crystal  symmetry  theory  calculated direct gap Eg,dir [eV]
MgZn3SeSTe2  No. 8  evGW@r²SCAN  2.887
C8H6CrO4  No. 2  r²SCAN+rVV10  3.147